{"compound": "W₂Ti₂S₇Se", "space_group": "P3m1", "method": "rVV10", "volume [Å³ per atom]": 19.5}
{"compound": "Pd9Al2Cd", "space_group": "P-3m1", "method": "HISS", "volume [Å³ per atom]": 15.0}
{"compound": "YScCSe", "space_group": "P6₃mc", "method": "PET-MAD-S 1.6 (machine-learned potential)", "volume [Å³ per atom]": 18.3}
{"compound": "NiSiO3", "space_group": "R-3", "system": "-1.5% uniaxial strain along [0001]", "method": "HSE06", "volume [Å³ per atom]": 8.6}
{"compound": "K₂IClF₂", "space_group": "I4mm", "method": "HSE06", "volume [Å³ per atom]": 26.2}
{"compound": "LaNi₃Rh₂", "space_group": "Cmmm", "method": "r2SCAN", "volume [Å³ per atom]": 15.2}
{"compound": "CsCl₂", "space_group": "C2/m", "method": "r2SCAN+D3(BJ)-ATM+SOC", "volume [Å³ per atom]": 38.2}
{"compound": "CdMg₂S₂Se", "space_group": "Imm2", "method": "r2SCAN+D4", "volume [Å³ per atom]": 24.4}
{"compound": "AuLi₄", "space_group": "I4/mmm", "method": "r2SCAN", "volume [Å³ per atom]": 17.3}
{"compound": "V₃Cr₅", "space_group": "P4/mmm", "method": "mBEEF", "volume [Å³ per atom]": 11.7}
{"compound": "BAl₄N₂As₃", "space_group": "I-4m2", "method": "r2SCAN", "volume [Å³ per atom]": 15.3}
{"compound": "L12 FePd₃", "space_group": "Pm-3m", "system": "external pressure of 7.5 GPa", "method": "r2SCAN", "volume [Å³ per atom]": 13.9}